Computed values

When the band of the symmetric N-H stretch of NH2 bonded to Si (the higher in wavenumber of 2 such; one mode per cell) at the reacting site after the step N-H* + MoO2Cl2 → N-MoO2Cl* + HCl on Si(100)-(2×1) surface made up of H–Si–Si–NH₂ dimers with all NH₂ groups on one side of the row (1.2 nm² cell) is calculated with r2SCAN+rVV10 (remark: the product may have lower forms), the mean bond distance of the stretching bonds is 1.012 Å and the k_∥ (Cartesian, interatomic, along the bond) is 41.8 eV/Å².

When β-Ga₂O₃:Sn (C2/m, [Sn] = 9.5×10²⁰ cm⁻³, on 2.5% of Ga sites) (periodic array of neutral dopants, site beside 6 O, at the undoped r2SCAN lattice, no spin-orbit coupling) is calculated with HSE06 on r2SCAN geometries (remark: this method missed its lab check), the computed shift in band-gap energy when the undoped host is given as many electrons, balanced by a uniform positive background charge is -0.108 eV, the optical bandgap increase of the undoped host with as many excess electrons in a homogeneous neutralizing background is 0.978 eV, the optical mass m_opt with the donors replaced by host atoms and jellium at the same free-electron count is 0.404 m_e and the unscreened plasma frequency of the undoped host with the same number of electrons in a jellium background is 1.80 eV.

We ran HSE06 on r2SCAN geometries on a Ga atom (bonded to 4 O; 3.34 Å from the defect) at an O vacancy holding one H (charge -1; as H on metal; the missing O was bonded to 1 In, 1 Ga and 2 Zn; nearest metals Ga at 2.0 Å, In at 2.1 Å, Zn at 2.3 Å, Zn at 2.4 Å and In at 3.6 Å) in amorphous InGaZnO4 (remark: such values missed their lab check; a learned potential made the glass; it may ionize in a larger cell; metals trap two of the electrons, and in HSE06 such forms are almost never as stable as charge +1) and found that its ⁷¹Ga quadrupolar coupling constant C_Q is -18.1 MHz.

When the gas-phase dissociative electron attachment e⁻ + SH(OiPr) → S(OiPr) + H⁻ is calculated with r2SCAN-D4//ωB97X-D3(BJ) (remark: not checked against measurements), the thermodynamic threshold energy at 0 K is 2.42 eV.

When (101)-oriented anatase-phase TiO₂ with HF adsorbed on its previously bare surface at an areal density of 1.7 nm⁻² (1.16 nm² cell) is calculated with r2SCAN+rVV10, the number of broken back bonds per cell is 0.0.

We ran PBEsol + transition-state theory with r2SCAN vibrations on cubic Al₂Y (Fd3̄m, no. 227) (0.2 at.% excess Y) (remark: the same calculation in r2SCAN missed its lab check on diffusion in compounds; a lower path may exist) and found that its -d ln D/d(1/k_BT) at 300 °C, D being the net-transport (not tracer) diffusivity of Al is 1.90 eV, its log10 D_Al (cm²/s) at 100 °C, net transport, not tracer is -28.0, its log10 D_Al (cm²/s) at 300 °C, net transport, not tracer is -19.1 and its log10 D_Al (cm²/s) at 400 °C, net transport, not tracer is -16.6.

When Sb-for-Ge substitution in suspended single-layer GeS with puckered (phosphorene-like) structure is calculated with HSE06 (remark: a lower bound, as the guest's own compounds aren't counted; not checked against measurements), the uncharged-defect formation energy (Ge-rich, μ_Sb from solid Sb) is 1.15 eV and the uncharged-defect formation energy (S-rich, μ_Sb from solid Sb) is 0.71 eV.

When a single Ti adatom on clean tetragonal W₂N(001) (β-Mo₂N structure) is calculated with transition-state theory on r2SCAN+rVV10 with rev-vdW-DF2's prefactor (remark: this method missed its lab check on barriers; the adatom is metastable, as it's lower once it enters or rearranges the surface; the slab's magnetism may be an artefact; the surface is metastable, as it has a lower form), the rate constant k_hop(25 °C) per path, easiest direction is 9e-05 s⁻¹, the rate constant k_hop(100 °C) per path, easiest direction is 0.18 s⁻¹, the rate constant k_hop(250 °C) per path, easiest direction is 1000 s⁻¹ and the rate constant k_hop(400 °C) per path, easiest direction is 130000 s⁻¹.

We ran HISS on Zr at the Si position (Zr(Si)) in α-quartz silicon dioxide (P3₂21, no. 154) (net spin 0 μB at charge 0 and 1 μB at charge -1) (remark: the same atoms are lower as another defect; from an extrapolated curve; such values missed their lab check) and found that its E(q = -1, R_eq of q = 0) − E(q = -1, R_eq of q = -1) is 1.75 eV and its mean number of phonons emitted (Huang–Rhys factor) on relaxing in charge state -1 from the charge 0 geometry is 55.

We ran ωB97M-V//ωB97X-D3(BJ) on gaseous FeOBr2⁻ (sextet, anion of: dibromooxoiron) (remark: the quartet is spin-contaminated, so the true gap may differ much) and found that its electronic energy of the quartet relative to the sextet is 0.24 eV.

When tetragonal Hf₂Ag (I4/mmm, no. 139) is calculated with r2SCAN + Boltzmann transport with electron-phonon scattering (remark: this method missed its lab check on Hall coefficients for a constant mean free path), the weak-field ordinary Hall coefficient at 295 K with the magnetic field along the a axis is 9.92 ×10⁻¹⁰ m³/C, the low-field ordinary R_H (295 K, H ∥ c) is 3.00 ×10⁻¹⁰ m³/C, the ordinary Hall coefficient R_0 in the weak-field limit at 295 K, averaged over directions (negative for electron-like carriers) is 7.61 ×10⁻¹⁰ m³/C and the phonon-limited Hall mobility at 295 K from direction-averaged transport coefficients is 42 cm²/Vs.

We ran rev-vdW-DF2 on SiH₃OH(a) → SiH₃(a) + OH(a) on the molybdenum (321) surface (remark: not checked against measurements) and found that its Δ_rE for separately adsorbed species is -1.21 eV.

When P on Zn's site in wurtzite ZnO (P63mc) (charge +3, C3v symmetry, local vibrational mode: the 2nd highest of 3 found about its light atoms, mainly a stretch of O-P) is calculated with RPBE at r2SCAN's lattice (remark: its lab check passed, but had no case like this; further local modes may be missing), the harmonic wavenumber ν̃ is 909 1/cm.

We ran PBEsol (partly with r2SCAN force constants) + T-matrix and Boltzmann transport on Zr at the Mg position (Zr(Mg)) in magnesia (MgO) (charge +2, no free-carrier scattering, 1e20 defects/cm³) (remark: the same calculation in r2SCAN missed its lab check on dopants that give free carriers) and found that its average phonon-defect scattering rate at 2 THz due to the mass difference only is 1.1 ns⁻¹, its average phonon-defect scattering rate at 3 THz due to the mass difference only is 10 ns⁻¹, its average phonon-defect scattering rate at 4 THz due to the mass difference only is 110 ns⁻¹, its average phonon-defect scattering rate at 6 THz due to the mass difference only is 95 ns⁻¹, its average phonon-defect scattering rate at 8 THz due to the mass difference only is 28 ns⁻¹ and its average phonon-defect scattering rate at 12 THz due to the mass difference only is 19 ns⁻¹.

We ran r2SCAN-D4//ωB97X-D3(BJ) on the gas-phase dissociative ionization e⁻ + InH3(OH2) → InH2(OH2)⁺ + H + 2 e⁻ (remark: not checked against measurements) and found that its thermodynamic threshold energy at 0 K is 8.88 eV.

We ran ωB97M-V//ωB97X-D3(BJ) on the gas-phase dissociation Cu(nacnac)(CO)⁺ → Cu(nacnac)⁺ + CO (nacnac: N,N'-dimethyl-2,4-pentanediiminato) (remark: not checked against measurements) and found that its 0 K dissociation energy is 1.27 eV.

We ran detailed balance with unit sticking on rev-vdW-DF2 on CH₄ on the Si-terminated (111) surface of NiSi₂ (remark: this method missed its lab check on binding energies) and found that its log10 k_des (s⁻¹) at 200 °C is 11.3, its log10 k_des (s⁻¹) at 300 °C is 11.3 and its log10 k_des (s⁻¹) at 400 °C is 11.3.

When the reaction NH2* + O* → NH* + OH* on Si-terminated hexagonal MoSi2(10-11) is calculated with optB88-vdW//rev-vdW-DF2 (remark: the same calculation in rev-vdW-DF2 missed its lab check), the E_a relative to separately adsorbed reactants is 1.09 eV.

We ran ωB97M-V//ωB97X-D3(BJ) on gaseous CHF2CFCF3 (remark: not checked against measurements) and found that its ionization energy (adiabatic) is 9.64 eV.

When the reaction [C4H9O3P]H* + Hf(MeCp)2Me(OMe) → [C4H9O3P]Hf(MeCp)2(OMe)* + CH4 (Hf(MeCp)2Me(OMe) = methoxo(methyl)bis(methylcyclopentadienyl)hafnium) at a full inhibitor layer of butylphosphonic acid (bound by BuPO3H2 → PC4H10O3* + ½ H2; 5.4 per nm²) on bare (111) face of copper (1.48 nm² cell, gas at 10 Pa) is calculated with transition-state theory on r2SCAN+rVV10 (remark: not checked against measurements; from a constrained structure, not a true saddle; with estimated vibrations), the log10 of the frequency factor for reaction of the adsorbed molecule in s⁻¹ at 250 °C is 12.7 and the lg(k/s⁻¹) for the reaction starting from the adsorbed state, 250 °C is -35.2.

We ran ωB97M-V//PBE0-D3(BJ) on the gas-phase reaction Nb(N(CH3)2)5 → Nb(CH3NCH2)(N(CH3)2)3 + HN(CH3)2 (remark: this method missed its lab check on main-group barriers) and found that its ΔH‡(298 K), single step is 131.3 kJ/mol.

We ran scalar-relativistic LDA on an isolated neutral Sc–Bi atom pair (lowest electronic state found, spin-unrestricted) (remark: unlike r2SCAN's) and found that its excess of α over β electrons at an interatomic distance of 1.5 Å is 0.00 and its excess of α over β electrons at an interatomic distance of 1.6 Å is 0.00.

When Li2AgGe (R-3m) (r2SCAN structure) is calculated with LAK + Boltzmann transport with a constant mean free path (remark: the same calculation in r2SCAN missed its lab check; so anisotropic that a polycrystal's value can lie far from the mean), the apparent Hall density at T = 295 K based on the magnitude of the average R_H is 1.46 ×10²² cm⁻³ and the μ_Hall/ℓ (T = 295 K, MFP ℓ in nm) is 1.86 cm²/Vs.

When the etch step PF3(g) → F (on 1 Al) + PF2 (on 1 Al and 1 N) (PF3 breaking its P-F bond) on uncovered AlN (101̄0) crystal face (0.93 nm² cell) is calculated with r2SCAN+rVV10 (remark: not checked against measurements), the E_ads = E(surface + reactant) − E(surface) − E(reactant) is -1.01 eV and the ΔE_rxn from isolated reactants to product is -3.60 eV.

We ran ωB97M-V//PBE0-D3(BJ) on the gas-phase reaction GeCl3(StBu) → GeCl3 + StBu (remark: not checked against measurements) and found that its reaction enthalpy for bond cleavage at 298 K is 296.9 kJ/mol, its Gibbs free energy of reaction at 298 K and 1 bar is 242 kJ/mol, its Gibbs free energy of reaction at 500 K and 1 bar is 202 kJ/mol and its Gibbs free energy of reaction at 700 K and 1 bar is 163 kJ/mol.

We ran harmonic transition-state theory on r2SCAN+rVV10//rev-vdW-DF2 on the elementary step SiBr₂Cl₂* + * → SiBr₂Cl* + Cl* on Mo₅Si₃(110) with Si termination (remark: the same calculation in rev-vdW-DF2 missed its lab check on barriers) and found that its lg(k_fwd/s⁻¹) at 200 °C is 6.1, its lg(k_fwd/s⁻¹) at 300 °C is 7.2, its lg(k_fwd/s⁻¹) at 400 °C is 8.0, its log₁₀(k_−1/s⁻¹), reverse step, per site with θ = 1 for each reacting adsorbate, T = 300 °C is -6.6 and its log10 of the reactive sticking coefficient at 300 °C is -5.7.

We ran r²SCAN on a Ga atom (neighbours O at 1.90, 1.90, 1.94, 1.95 and 2.00 Å; nearest metal Ga at 2.98 Å; 4.97 Å from the defect) at an O vacancy (charge +1; the missing O was bonded to 1 Ga and 2 Zn; nearest metals Ga at 1.9 Å, Zn at 2.3 Å, Zn at 2.5 Å, Ga at 3.3 Å and Ga at 3.5 Å) in a-Ga-Zn-O (cation ratio Ga:Zn = 5:1) (remark: not checked against measurements; a learned potential made the glass; this method's Ga and In couplings were 30 to 70% too small in two measured radicals; the isotropic part lacks core polarization; this form is never the stable one in HSE06) and found that its isotropic component of the ⁶⁹Ga hyperfine coupling tensor is 80.0 MHz, its smallest-magnitude ⁶⁹Ga A-tensor principal value is 77.6 MHz, its ⁶⁹Ga hyperfine tensor eigenvalue of second-largest magnitude is 77.9 MHz and its ⁶⁹Ga hyperfine tensor eigenvalue of greatest magnitude is 84.5 MHz.

When Zr at the (10-12)[1-210] symmetric tilt grain boundary in hcp Ru (most stable site, one solute atom per 0.69 nm²) is calculated with r²SCAN, the d_min(Zr-Ru) at the Zr solute is 2.63 Å, the Bader charge of the Zr solute is 1.62 e and the Voronoi volume of the Zr solute is 15.8 Å³.

When SiF₃–OSi(OH)₃ + H2O (aqueous Si–O cleavage assisted by NH₃, SiO₂ cluster model) (3 further explicit waters, etchant at 1 mol/L, associative path) is calculated with PBE0-D3(BJ)/SMD//B3LYP-D4 (remark: this method missed its lab check; the change with temperature is unreliable), the log10 of the per-bond transition state theory rate in s⁻¹ at 80 °C in 1 M etchant is 3.1.

When the reaction Hf(NMe2)4 → Hf(NMe2)3* + NMe2* (dissociative adsorption) on m-HfO₂(1̄11) (clean) (1.31 nm² cell) is calculated with r2SCAN+rVV10 (remark: this method missed its lab check on barriers; a higher saddle may lie on the way; other bonds change too; the saddle covers only a later part of the step), the activation barrier relative to the adsorbed state is 1.13 eV, the transition state energy with respect to the isolated reactants is -2.78 eV and the ΔE‡_rev is 0.35 eV.

We ran PBE0-D3(BJ) on the gas-phase reaction HfCl3(Me-amd) → HfCl2(Me-amd) + Cl (Me-amd: N,N'-dimethylacetamidinato) and found that its length of the Hf-Cl bond to the dissociating ligand before dissociation is 2.366 Å, its total bond order to the leaving ligand (Wiberg-Mayer analysis) is 0.92, its relaxed bond force constant k_relaxed for the bond that dissociates is 204 N/m, its atoms-in-molecules (AIM) charge on the leaving ligand in the reactant is -0.67 e and its D_e (frozen fragment geometries) is 545 kJ/mol.

We ran PBE0-D3(BJ) on gaseous Sr(iPr-amd)2 (iPr-amd: N,N'-diisopropylacetamidinato) and found that its R(Sr-N), central atom-ligand is 2.482 Å, its IAO atomic charge at the Sr centre is 1.78 e and its Bader charge of the central Sr atom is 1.63 e.